1. Ti2GaN(0001) (P63/mmc) deposited on BN(0001) (P63/mmc): r2SCAN+rVV10 shortest interatomic distance across the interface 2.21 Å, interface dipole potential step ΔV 1.73 eV
2. Pm-3m RuAl(100) on P42/mnm SnO2(110): r2SCAN+rVV10 shortest interatomic distance across the interface 1.92 Å, interface dipole potential step ΔV -1.63 eV
3. CuPN2(100) (I-42d) deposited on C(111) (Fd-3m): r2SCAN+rVV10 shortest interatomic distance across the interface 1.50 Å
4. Er(0001) (P63/mmc) deposited on Cs2SnCl6(111) (Fm-3m): r2SCAN+rVV10 shortest interatomic distance across the interface 2.82 Å, interface dipole potential step ΔV -0.00389 eV
5. Pm-3m NdCd(110) on F-43m BeTe(110): r2SCAN+rVV10 shortest interatomic distance across the interface 2.89 Å, interface dipole potential step ΔV -0.619 eV
6. NiSi2(111) (Fm-3m) deposited on NaH(100) (Fm-3m): r2SCAN+rVV10 shortest interatomic distance across the interface 1.62 Å, interface dipole potential step ΔV 3.27 eV
7. Au(111) (Fm-3m) deposited on Sb2Te2Se(0001) (R-3m): r2SCAN+rVV10 shortest interatomic distance across the interface 2.89 Å, interface dipole potential step ΔV 0.947 eV
8. TlAgTe(001) (Pnma) deposited on Si(111) (Fd-3m): r2SCAN+rVV10 shortest interatomic distance across the interface 2.43 Å
9. Cmce Ga(111) on Fm-3m MgO(100): r2SCAN+rVV10 shortest interatomic distance across the interface 2.06 Å, interface dipole potential step ΔV 1.58 eV
10. Au(111) (Fm-3m) deposited on GdVO4(110) (I41/amd): r2SCAN+rVV10 shortest interatomic distance across the interface 2.42 Å, interface dipole potential step ΔV 0.328 eV
11. Pd2Si(10-10) (P-62m) deposited on CdO(100) (Fm-3m): r2SCAN+rVV10 shortest interatomic distance across the interface 1.71 Å, interface dipole potential step ΔV 1.23 eV
12. Be(0001) (P63/mmc) deposited on Cu2HgSiTe4(001) (I-42m): r2SCAN+rVV10 shortest interatomic distance across the interface 2.16 Å, interface dipole potential step ΔV 0.817 eV
13. WC(10-11) (P-6m2) deposited on Ge(110) (Fd-3m), coincidence cell 3: r2SCAN+rVV10 shortest interatomic distance across the interface 2.20 Å, interface dipole potential step ΔV -0.465 eV
14. Nd(0001) (P63/mmc) deposited on AlN(0001)A (P63mc), coincidence cell 2: r2SCAN+rVV10 shortest interatomic distance across the interface 2.37 Å, interface dipole potential step ΔV 0.246 eV
15. GaAsO4(01-12) (P3121) deposited on GeO2(10-11) (P3121): r2SCAN+rVV10 shortest interatomic distance across the interface 1.78 Å
16. Fe(100) (Im-3m) deposited on NaI(100) (Fm-3m): r2SCAN+rVV10 shortest interatomic distance across the interface 3.09 Å, interface dipole potential step ΔV 0.881 eV
17. Fm-3m Cu(100) on I41/a SrWO4(001): r2SCAN+rVV10 shortest interatomic distance across the interface 2.14 Å, interface dipole potential step ΔV 1.07 eV
18. Co(0001) (P63/mmc) deposited on Li3Sb(111) (Fm-3m): r2SCAN+rVV10 shortest interatomic distance across the interface 2.34 Å, interface dipole potential step ΔV 2.30 eV
19. In(001) (I4/mmm) deposited on Ba3TiS5(001) (I4/mcm): r2SCAN+rVV10 shortest interatomic distance across the interface 2.58 Å, interface dipole potential step ΔV 1.01 eV
20. Rh(111) (Fm-3m) deposited on Al2O3(0001) (R-3c), coincidence cell 3: r2SCAN+rVV10 shortest interatomic distance across the interface 2.44 Å, interface dipole potential step ΔV 0.336 eV
21. Ta4AlC3(0001) (P63/mmc) deposited on Sb2Te3(0001) (R-3m): r2SCAN+rVV10 shortest interatomic distance across the interface 2.75 Å, interface dipole potential step ΔV 0.661 eV
22. ZrPtGe(100) (Pnma) deposited on CaO(100) (Fm-3m): r2SCAN+rVV10 shortest interatomic distance across the interface 2.14 Å, interface dipole potential step ΔV 3.02 eV
23. Pt(111) (Fm-3m) deposited on NaTlO2(10-14) (R-3m): r2SCAN+rVV10 shortest interatomic distance across the interface 2.09 Å, interface dipole potential step ΔV 1.90 eV
24. Lu(0001) (P63/mmc) deposited on CaF2(111) (Fm-3m): r2SCAN+rVV10 shortest interatomic distance across the interface 2.13 Å, interface dipole potential step ΔV 1.70 eV
25. Pt(100) (Fm-3m) deposited on MgSiAs2(001) (I-42d): r2SCAN+rVV10 shortest interatomic distance across the interface 2.29 Å, interface dipole potential step ΔV 0.662 eV
26. Rh(111) (Fm-3m) deposited on BeO(0001)A (P63mc): r2SCAN+rVV10 shortest interatomic distance across the interface 2.33 Å, interface dipole potential step ΔV 1.84 eV
27. Ti(0001) (P63/mmc) deposited on InSe(0001) (P63/mmc): r2SCAN+rVV10 shortest interatomic distance across the interface 2.44 Å, interface dipole potential step ΔV -0.537 eV
28. TiSi2(010) (Cmcm) deposited on SiO2(110) (I-42d): r2SCAN+rVV10 shortest interatomic distance across the interface 1.90 Å, interface dipole potential step ΔV -2.39 eV
29. TiB2(0001) (P6/mmm) deposited on GaN(10-10) (P63mc): r2SCAN+rVV10 shortest interatomic distance across the interface 2.03 Å, interface dipole potential step ΔV 0.752 eV
30. Fm-3m Al(100) on Fm-3m RbCl(100): r2SCAN+rVV10 shortest interatomic distance across the interface 2.43 Å, interface dipole potential step ΔV 1.22 eV
31. LuS(100) (Fm-3m) deposited on SrSnO3(010) (Pnma): r2SCAN+rVV10 shortest interatomic distance across the interface 2.06 Å, interface dipole potential step ΔV -0.651 eV
32. TaIr3(100) (Pm-3m) deposited on CaZrO3(010) (Pnma): r2SCAN+rVV10 shortest interatomic distance across the interface 1.99 Å, interface dipole potential step ΔV 1.54 eV